With r2SCAN+D4, we obtain for I5 Si2 (P1̄, no. 2) a formation energy from the elements of -0.2 eV per atom.
Calculations on Fe2 Mn1 O6 Ti1 (R3, no. 146) with r2SCAN+U yield a formation energy from the elements of -2.2 eV per atom.